DFT results

Ir in place of one Si atom 0.5 Å below the Si/Ti-terminated C54-TiSi2(131) surface, axes a < b < c, Ir relaxes off the site by RPBE on rescaled rev-vdW-DF2 geometries (remark: the same calculation in rev-vdW-DF2 missed its lab check on pure metals; metastable, as a structure with a displaced host atom lies lower) -> substitution energy (Ir taken from solid Ir, Si returned to solid Si) -0.31 eV, segregation energy (from the like site 4.6 Å deep, negative if this site is favored) -1.22 eV